Task: estimate the DFT (PBEsol) result for ScLiSSe (space group R3m).
Answer: lowest zone-centre optic mode frequency (negative when imaginary) 118.8 cm^-1